TiSi$_{2}$(001) (Strukturbericht C54, clean surface), F atom (bonded to Ti of the surface; one of 3 alike) of reacted ClF3 (split into Cl (on Ti) and 3 × F (on Ti)), coverage 0.64 per nm²
functional: r²SCAN on r²SCAN+rVV10 geometries
remark: the thin slab distorts; the surface is metastable, as it has a lower form; other products may be lower
ground-state QTAIM charge of F: -0.66 e
Bader charge of F with the core hole (hole charge included): 0.00 e
number of electrons gained by the adsorbate on core-hole formation from Bader analysis, which overestimates the charge transfer: 0.38

pristine ($\bar{1}$11) facet of m-HfO$_{2}$, F atom (bonded to W, and to Hf of the surface; one of 2 alike) of intact adsorbed WF6, coverage 0.76 per nm²
functional: r²SCAN on r²SCAN+rVV10 geometries
remark: at best metastable, as a reacted form is lower
ground-state QTAIM charge of F: -0.73 e
Bader charge of F with the core hole (hole charge included): -0.02 e
number of electrons gained by the adsorbate on core-hole formation from Bader analysis, which overestimates the charge transfer: 0.19
peak-to-peak variation of the initial-state fluorine 1s shift among like atoms: 0.10 eV

RuAl(110) (clean surface), F atom (in CF; bonded to C) of reacted CF2 (split into CF (on Ru) and F (on Al)), coverage 1.00 per nm²
functional: r²SCAN on r²SCAN+rVV10 geometries
remark: other products may be lower
ground-state QTAIM charge of F: -0.64 e
Bader charge of F with the core hole (hole charge included): 0.00 e
number of electrons gained by the adsorbate on core-hole formation from Bader analysis, which overestimates the charge transfer: 0.81

α-cristobalite SiO$_{2}$(101) surface with 4.9 single silanol groups per nm², F atom (in FXe; bonded to Xe) of reacted XeF2 (split into FHOXe (with OH from the slab, with no bond to the surface) and F (on Si)), coverage 0.61 per nm²
functional: r²SCAN on r²SCAN+rVV10 geometries
remark: other products may be lower
ground-state QTAIM charge of F: -0.62 e
Bader charge of F with the core hole (hole charge included): 0.04 e
number of electrons gained by the adsorbate on core-hole formation from Bader analysis, which overestimates the charge transfer: 0.34

amorphous Al$_{2}$O$_{3}$ bearing 7.2 fluorine atoms per square nanometer, surface F atom (bonded to 2 Al; 0.1 Å above the adsorbate-free surface's top heavy atom) beside reacted MoF6 (turned into F6MoO (with O from the slab, on Al)), coverage 0.90 per nm²
functional: r²SCAN on r²SCAN+rVV10 geometries
remark: one small patch, and a learned potential made the glass; the surface is metastable, as it has a lower form; other products may be lower
ground-state QTAIM charge of F: -0.87 e
Bader charge of F with the core hole (hole charge included): -0.03 e

amorphous Si$_{3}$N$_{4}$ with NH$_{2}$ and NH surface densities of 4.3 and 4.3 nm⁻², respectively, F atom (bonded to Si of the surface) of reacted SiF4 (split into F3Si (on N) and F (on Si)), coverage 0.86 per nm²
functional: r²SCAN on r²SCAN+rVV10 geometries
remark: one small patch, and a learned potential made the glass; the surface is metastable, as it has a lower form; other products may be lower
ground-state QTAIM charge of F: -0.87 e
Bader charge of F with the core hole (hole charge included): -0.05 e
number of electrons gained by the adsorbate on core-hole formation from Bader analysis, which overestimates the charge transfer: 0.14

4H-SiC (space group P63mc), F on C's site next to interstitial F, 4H polytype, charge +2, on the C site with 4 Si at 1.89 Å, atom: F with 2 Si at 1.76 to 1.77 Å and 1 F at 2.03 Å, part of the defect
functional: r2SCAN
F Bader charge q (ground state): -0.94 e

NiAl(110) (clean surface), F atom (bonded to C; one of 3 alike) of intact adsorbed CF3COOH, coverage 1.08 per nm²
functional: r²SCAN on r²SCAN+rVV10 geometries
ground-state QTAIM charge of F: -0.68 e
Bader charge of F with the core hole (hole charge included): 0.04 e
number of electrons gained by the adsorbate on core-hole formation from Bader analysis, which overestimates the charge transfer: 0.35
peak-to-peak variation of the initial-state fluorine 1s shift among like atoms: 0.13 eV

an extra F atom in amorphous TiSi, in one cell, at the highest saddle of the easiest endless path, with nearby atoms Ti 1.97, Si 2.22, Ti 2.33 Å away
functional: r2SCAN
remark: a learned potential made the glass
F net atomic charge (Bader partitioning): -0.85 e
approx. partial volume V_F: 13.0 Å3
displacement of the most displaced host atom (Si): 1.33 Å